{"compound": "TiTa2O3", "space_group": "P4/mmm", "system": "gap: HSE06, wavelength: 310, period: 100, width: 30, height: 150", "method": "r²SCAN+U, with independent particles", "film's refractive index n at 310 nm": 1.86, "film's extinction coefficient k at 310 nm": 1.85}